Task: estimate the r2SCAN with HSE06 band edges result for Li at the Cd position (LiCd) in Cd2ZnS3 (space group Imm2) (in the growth that favours it most).
Answer: defect formation enthalpy with the Fermi energy at midgap 0.27 eV